DFT results

Ta2NbSi6 (space group No. 21), (001) biaxial strain, ε = -1.5%; DFT (LDA); Fermi-level density of states: 0.379 states/eV per atom